First-principles data

PBEsol predicts that BaAuGa3 (space group No. 107) has a resistivity ρ at 300 K of 21.5 μΩ-cm.

PBEsol predicts that Au2Cu (space group No. 139) has a resistivity ρ at 300 K of 3.2 μΩ-cm.